Calculated properties

formula & symmetry & theory & calculated band gap [eV] \\
\hline
Na$_{3}$LiZnTeO$_{6}$ & C2, no. 5 & HSE06 hybrid DFT & 4.30 \\
CaB3O4(OH)3·H2O & P21/c & HSE06 hybrid DFT & 7.61 \\
gadolinium gold oxide (Gd$_{4}$Au$_{2}$O$_{9}$) & Pbcn, no. 60 & r2SCAN meta-GGA & 2.48 \\
Ag$_{3}$NpBr$_{6}$Cl$_{2}$ & C2/m, no. 12 & HSE06 hybrid DFT & 0.00 \\